Simulation summary

Within r2SCAN+U, monoclinic V2CsO5 in P2_1/c is found to have a valence-band separation Ev1 − Ev2 within the VBM spin channel of 0.02 eV.